First-principles data

Formula & Space group & Theory & Remark & Volume [Å³/atom] \\
\hline
orthorhombic ordered Al0.5Ga0.5Sb0.25As0.75 & Cmm2 & GFN1-xTB (tight binding) & - & 23.9 \\
monoclinic SrZn2P2 & C2/m & PET-OMat-S (machine-learned potential) & - & 20.9 \\
orthorhombic Sc3CdAg2Sn3 & Amm2 & SevenNet-0 (machine-learned potential) & - & 22.4 \\
rhombohedral CsCrS2 & R-3m & PET-OMat-S (machine-learned potential) & - & 23.3 \\
trigonal Si3C & P3m1 & CHGNet 0.3.0 (machine-learned potential) & - & 14.1 \\
inverse Heusler Mn2CoAl & - & PBEsol & doubtful & 11.2 \\
cubic CuNi3 & Pm-3m & MACE-MPA-0 (machine-learned potential) & - & 11.2 \\
Ni2AgSn & Fm-3m & PBEsol & - & 14.1 \\
KNa & Pm-3m & r2SCAN & - & 54.9 \\
orthorhombic Ir2Pd3 & Immm & MACE-MPA-0 (machine-learned potential) & - & 14.8 \\
monoclinic ordered BiSbSe1.5Te1.5 & Cm & PET-MAD-S 1.6+D3(BJ) (machine-learned potential) & - & 30.8 \\
orthorhombic CaPd2Si2 & Fmmm & PBEsol & - & 17.1 \\
trigonal K2PtC2 & P-3m1 & PBEsol & - & 23.4 \\
trigonal ordered ZnSe0.5Te0.5 & P3m1 & PET-MAD-S 1.6 (machine-learned potential) & - & 25.6 \\
CSi2 & Imm2 & PBE & - & 13.1 \\
Sc3In2GaN6 & R3 & PBEsol & - & 14.2 \\